Simulation summary

crystal & symmetry & case & method & remark & result \\
\hline
amorphous In-Ga-Zn-O (In:Ga:Zn = 3:1:1) & - & In atom (bonded to 5 O at 2.11 to 2.27 Å), pristine, quenched model 1 & HSE06 on r²SCAN geometries & such values missed their lab check, which had only other elements; a learned potential made the glass & ¹¹⁵In quadrupolar coupling constant C_Q -115 MHz \\
amorphous In-Ga-Zn oxide (In:Ga:Zn = 3:1:2) & - & O atom (bonded to 2 In and 1 Ga; 2.68 Å from the defect) at interstitial H (charge -1; as a hydroxyl; nearest metals Zn at 2.5 Å, Ga at 2.9 Å, In at 2.9 Å, Ga at 2.9 Å and In at 3.0 Å) & HSE06 on r²SCAN geometries & such values missed their lab check; a learned potential made the glass; it may ionize in a larger cell; metals trap two of the electrons, and in HSE06 such forms are almost never as stable as charge +1 & ¹⁷O quadrupolar coupling constant C_Q 4.74 MHz \\
HfO2 (Pca2₁) doped with Sn at 12.5% of the cation sublattice & - & cell relaxed to zero stress, single Hf28Sn4O64 SQS, all units switched together via the tetragonal structure & r²SCAN+rVV10 & this method missed its lab check; the tetragonal structure is no minimum here, so the path may pass by others; real films switch at far lower fields & intrinsic switching field from the maximum slope of the energy path, forward 15.4 MV/cm; Ec (intrinsic, max. path slope, backward) 15.1 MV/cm \\
reaction between adsorbed Ru(acac)3 and one O adatom that leaves Ru(CH3C(O)CHC(CH2)O)(acac)2 and OH bound to Ru(10-15) & - & acac: acetylacetonate & RPBE//rev-vdW-DF2 & - & Ea relative to separately adsorbed reactants 1.95 eV \\
NiSi2 & Fm-3m & interstitial Si & DFT (PBEsol) & the same calculation in r2SCAN missed its lab check on diffusion in compounds; its lowest form is Si on Ni's site plus Ni interstitial; which defect holds an off-stoichiometry is unsure & sum of defect formation energy and migration barrier, stoichiometric crystal at 300 °C 4.14 eV \\
(0001)-oriented β-Si3N4 with 6.0 NH2 and 6.0 NH surface species per nm² & - & band of the symmetric N-H stretch of weakly hydrogen-bonded NH2 bonded to Si (one mode per cell) at the reacting site before the step N-H* + SiH2I2 → N-SiH2I* + HI, simulation cell of 1.5 nm² & DFT (PBEsol) & not checked against measurements; rough, from few k-points & integrated IR absorption intensity per cell, summed over both in-plane polarisations 230 km/mol \\
elementary step SiHF* + * → SiF* + H* on CoSi2(111) with Si termination & - & - & RPBE//rev-vdW-DF2 & not checked against measurements & reaction energy E_rxn, non-interacting separate adsorbates -0.28 eV \\
gaseous Co(CO)(NO)(OH2)⁻ & - & doublet, in loosely held pieces, anion of: aqua(carbonyl)(nitrosyl)cobalt & ωB97X-D3(BJ) & - & q_Hirshfeld(Co) -0.12 e; Hirshfeld spin population on the Co atom -1.16 \\
CH2C(O)N(a) → CH2CN(a) + O(a) on the Cu(111) facet & - & - & harmonic transition-state theory on optB88-vdW//rev-vdW-DF2 & the same calculation in rev-vdW-DF2 missed its lab check on barriers & log10 of the forward rate constant in s⁻¹ at 200 °C 5.1; log10 of the forward rate constant in s⁻¹ at 300 °C 6.6; log10 of the forward rate constant in s⁻¹ at 400 °C 7.6; log10 of the reverse rate coefficient in s⁻¹ per surface site at 300 °C, for unit coverages of the reacting species 5.3 \\
bond cleavage in Si3H8* giving SiH3SiHSiH3* + H* on Si-terminated C54-TiSi2(111) after preadsorption of 10.3 Cl atoms nm⁻² & - & A = 1.36 nm² & harmonic transition-state theory on r²SCAN+rVV10//rev-vdW-DF2 & the same calculation in rev-vdW-DF2 missed its lab check on clean surfaces' barriers; the surface itself rearranges; the layer rearranges into a lower form than its reference; an adsorbed state may be short-lived; the layer rearranges into a higher form than its reference, and a lower one may exist; the layer has a lower arrangement that the search missed; counts from the reactant's rearranged layer; the top may be too high, as its layer is in a higher form than the reactant's; may include a further rebuilding of the surface & log10 of the reverse rate coefficient in s⁻¹ per surface site at 300 °C, for unit coverages of the reacting species -3.9 \\
InGaZnO4 (amorphous, quench rate = 270 K/ps) & - & O atom (neighbours Ga at 1.81 Å (which has 3 O), Zn at 2.00 Å (4 O), In at 2.07 Å (6 O); 2.91 Å from the defect) at interstitial H (charge -1; as H on metal; nearest metals Ga at 1.6 Å, Zn at 3.0 Å, In at 3.0 Å, Zn at 3.1 Å and Ga at 3.2 Å) & HSE06 ΔSCF on r²SCAN geometries & not checked against measurements; a learned potential made the glass; usually not the lowest form at this charge; includes a lasting rearrangement of the glass; without the cell's charged background, about 0.2 eV higher per unit of positive charge & O 1s core-level binding energy shift relative to the O average in the defect-free film -0.18 eV \\
(Bi, H) co-doped anatase TiO2 (1 Bi_Ti + 1 H_i in 8 f.u.) & - & lowest-energy configuration found, zero stress, space group P1, axes of the ideal anatase cell with a ≤ b & r²SCAN+rVV10 & not checked against measurements; includes local shifts around the defects & mean Ti polar displacement ⟨ua⟩ 0.026 Å; average Ti polar off-centering along b 0.042 Å; polar displacement parallel to c averaged over titanium sites 0.055 Å \\
monoclinic HfO2 & P2_1/c, No. 14 & manganese-on-hafnium substitution (Mn_Hf), Q = -1, S = 2, ~C1 & HSE06 hybrid DFT & - & total spin-up minus spin-down population of the Hf atoms 0.03 electrons; total spin-up minus spin-down population of the Mn atoms 3.85 electrons; total spin-up minus spin-down population of the O atoms 0.12 electrons \\
clean InAs(110) & - & reaction Ga (adatom) + In (top layer) → Ga (top layer) + In (adatom) (an adatom's exchange into the top layer), 1.57 nm² cell & transition-state theory on r²SCAN+rVV10 & not checked against measurements & lg(k/s⁻¹) at 400 °C 5.7; lg(k/s⁻¹) at 550 °C 6.9; lg(k/s⁻¹) at 700 °C 7.8 \\
amorphous In-Ga-Zn oxide (In:Ga:Zn = 5:1:3) & - & O atom (of a hydroxyl; neighbours In at 2.21 Å (which has 6 O), In at 2.25 Å (5 O), In at 2.37 Å (6 O); H at 1.000 Å; 1.0 Å from the defect) at interstitial H (charge +1; as a hydroxyl; nearest metals Zn at 2.3 Å, In at 2.6 Å, In at 2.7 Å, In at 2.8 Å and In at 2.9 Å) & r²SCAN with half a core hole & such values missed their lab check; a learned potential made the glass & change in oxygen K-edge X-ray absorption onset energy from that of the same atom without the defect 1.36 eV; O K-edge absorption centroid shift relative to the same atom without the defect 1.53 eV \\
reaction of Rh(acac)2* with O* to form Rh(CH3C(O)CHC(CH2)O)(acac)* and OH* on the Rh(111) surface & - & acac: acetylacetonate & r²SCAN+rVV10//rev-vdW-DF2 & this method puts whole depositions too far uphill; the slab's lower magnetic state isn't used & reaction energy E_rxn, non-interacting separate adsorbates -0.24 eV \\